{"formula": "a single V adatom on Cu(100)", "xc": "r2SCAN+rVV10", "shortest distance to an Cu atom at the transition state of the lowest-barrier hop [Å]": 2.41, "Δz from the clean surface's topmost atom, at the saddle point of the hop with the lowest activation energy [Å]": 1.91, "Bader charge in the transition state (TS) of the easiest hop [e]": 0.66, "magnitude of the adatom's Hirshfeld spin moment at the transition state of the lowest-barrier hop [Bohr magnetons]": 3.36}